{"formula": "In2Ga2P3As", "sg": "Fmm2", "case": "neutral As self-interstitial, 32 atoms per supercell, pure elements as reference", "xc": "r2SCAN+D3(BJ)", "remark": "doubtful: it includes the strain energy of another functional's geometry", "formation energy [eV]": 2.88}
{"formula": "Rh3PtAl4", "sg": "P4/mmm", "case": "neutral Pt vacancy, 32-atom cell, from the pure elements", "xc": "optB88-vdW", "remark": "doubtful: it includes the strain energy of another functional's geometry", "formation energy [eV]": 1.21}
{"formula": "Pt3Cu2Al10", "sg": "C2/m", "case": "neutral Al-on-Pt antisite (site 1 of 2), 45 atoms per supercell, pure elements as reference", "xc": "BLYP", "remark": "doubtful: it includes the strain energy of another functional's geometry", "formation energy [eV]": 3.05}
{"formula": "Ti2PdSi2", "sg": "P4/mbm", "case": "neutral Si-on-Pd antisite, 30-atom cell, from the pure elements", "xc": "MS-B86bl", "remark": "doubtful: it includes the strain energy of another functional's geometry", "formation energy [eV]": 2.04}
{"formula": "YLuSc2O6", "sg": "R3", "case": "neutral Y interstitial, 40-atom cell, from the pure elements", "xc": "r²SCAN", "formation energy [eV]": 5.17}
{"formula": "Zr3Pt2PdZn3", "sg": "P31m", "case": "neutral N interstitial, 27 atoms per supercell, pure elements as reference", "xc": "r²SCAN", "formation energy [eV]": -0.66}
{"formula": "InGa4Al2As7", "sg": "R3m", "case": "neutral Al-on-Ga antisite (site 4 of 4), 42 atoms per supercell, pure elements as reference", "xc": "r²SCAN", "formation energy [eV]": -0.35}
{"formula": "Al8P6AsSb", "sg": "Amm2", "case": "neutral As-on-P antisite (site 3 of 3), 32-atom cell, from the pure elements", "xc": "HSE06", "remark": "doubtful: it includes the strain energy of another functional's geometry", "formation energy [eV]": 0.14}